Calculated properties

CH$_{3}$NC(CH$_{3}$)NCH$_{2}$* → CH$_{3}$NC(CH$_{2}$)NCH$_{2}$* + H* step on the (001) face of Al/Cu-terminated η2-CuAl, indexed with b < c < a
functional: r2SCAN+rVV10//rev-vdW-DF2
remark: not checked against measurements
reaction energy with each species adsorbed separately: 0.81 eV

the reaction HCOOH* → COOH* + H* on Mo(321) precovered with 9.0 CO per nm², 1.11 nm² cell
functional: optB88-vdW//rev-vdW-DF2
remark: not checked against measurements; the surface itself rearranges; the layer rearranges into a higher form than its reference, and a lower one may exist; the layer has a lower arrangement that the search missed; the search may have missed a lower arrangement of the layer
reaction energy with each species adsorbed separately: -0.35 eV